First-principles data

When a vacuum-separated ZrO2 (101) slab containing 8 cation planes and constructed from the non-centrosymmetric orthorhombic structure (space group Pca2_1) (polarization along c, H2O adsorbed on both sides, 4 per side per 37 Å² surface cell) is calculated with one-shot HSE06 on r2SCAN+rVV10 orbitals and geometries (remark: not checked against measurements; includes the effect of the field from its faces' net charge; it may have no barrier to the lower form; only metastable), the surface excess energy per unit area relative to the parent crystal and gaseous H2O at 0 K, averaged over both sides is -0.229 J m-2 and the excess energy over the bulk monoclinic (P21/c) polymorph and free H2O molecules at 0 K is -3.9 meV per cation.